| crystal | symmetry | case | method | bulk modulus [GPa] | measured |
|---|---|---|---|---|---|
| B1 RbCl | - | - | revPBE | 11 | bulk modulus 15.6 GPa (rocksalt, 293 K) |
| In | I4/mmm | on the r2SCAN structure | RPA | 44 | bulk modulus 42.58 GPa (body-centered tetragonal, adiabatic) |